Computed values

ordered Hf0.4Zr0.4Ti0.2N (No. 166), Ta incorporated on the Zr sublattice, 16.7% Ta substitution | GGA-PBEsol | density of states within about 0.4 eV of the Fermi level: 0.350 states/eV per atom
(11-20) HgZnBiBr surface (No. 156), 4.7 Å thick film | GGA-PBE | mean distance to the nearest neighbour: 2.674 Å | distance between the film's outermost nuclei: 3.392 Å | shortest distance between two atoms: 2.655 Å
Ti3Hf2C2N3 (R3m), neutral C vacancy (site 2 of 2), 40-atom cell | GGA-PBEsol | density of states within about 0.4 eV of the Fermi level: 0.314 states/eV per atom
InSb2Ga6Al3P12 (C2) | PET-OMAD-S (machine-learned potential) | volume: 22 Å³ per atom
zinc-blende SiGe (F-43m) | PET-OMat-S (machine-learned potential) | longitudinal speed of sound in a polycrystal: 6.134 km/s | transverse speed of sound in a polycrystal: 3.737 km/s | elastic Debye temperature: 438.9 K
AuCuSn2 (P-3m1), (11-20) surface, 4.2 Å film | GGA-PBE (remark: doubtful: it includes the strain energy of another functional's geometry) | surface energy: 0.6 J/m²
RbMg4ScAs4 (P2/m), neutral Mg vacancy (7-fold site), 30-atom cell, from the pure elements | SevenNet-0 (machine-learned potential) | formation energy: 1.9 eV
rutile (TiO2), neutral interstitial H, 24 atoms/cell | GGA-PBEsol | largest shift of a host atom: 0.260 Å
(10-10) ZrN surface (No. 194), 8.2 Å thick film | PET-OMAD-S (machine-learned potential) | surface energy: 2.1 J/m²
ordered Zr0.8Ti0.2N (No. 166) | LDA (remark: doubtful: it includes the strain energy of another functional's geometry) | formation energy: -2.1 eV per atom
Mg2CdZn3O6 (No. 157) | r2SCAN+D3(BJ)-ATM | formation energy: -2.0 eV per atom
(110) chalcopyrite CuGaS2 surface, 9.4 Å thick film | r²SCAN | mean distance to the nearest neighbour: 2.244 Å | distance between the film's outermost nuclei: 8.211 Å